First-principles data

cubic RbBr(110)/monoclinic La₂SiO₅(100), lattice match 2 by r²SCAN+rVV10 → work of separation 0.539 J/m^2, shortest nearest-neighbor distance across the interface 2.81 Å, interface dipole barrier 0.462 eV
cubic BN(100)/orthorhombic GeAsSe(001) by r²SCAN+rVV10 → work of separation 0.370 J/m^2, shortest nearest-neighbor distance across the interface 2.61 Å, interface dipole barrier 0.900 eV
Fm-3m Li2S(110) on Cmc21 Bi2GeO5(100) by r²SCAN+rVV10 → work of separation 1.28 J/m^2, shortest nearest-neighbor distance across the interface 1.90 Å, interface dipole barrier -0.635 eV
rhombohedral MgCO₃(101̄4)/tetragonal CuBSe₂(110) by r²SCAN+rVV10 → work of separation 0.483 J/m^2, shortest nearest-neighbor distance across the interface 1.44 Å, interface dipole barrier -0.766 eV
orthorhombic PbCl₂(001)/hexagonal CdSe(0001)A by r²SCAN+rVV10 → work of separation 0.462 J/m^2, shortest nearest-neighbor distance across the interface 2.75 Å, interface dipole barrier -0.475 eV
hexagonal TaS₂(0001)/cubic ZnS(100) by r²SCAN+rVV10 (remark: this method failed a lab check: work of separation) → work of separation 0.361 J/m^2
Cr(110) on VN(110) (rock salt structure) by r²SCAN+rVV10 → work of separation 4.19 J/m^2, W_adh (upper limit 2 × metal surface energy) 4.19 J/m^2, wetting angle θ 70.3 degrees, interfacial distance 1.79 Å
cubic SrF₂(111)/hexagonal MnTe(0001) by r²SCAN+rVV10 → work of separation 0.165 J/m^2, shortest nearest-neighbor distance across the interface 3.73 Å, interface dipole barrier 0.202 eV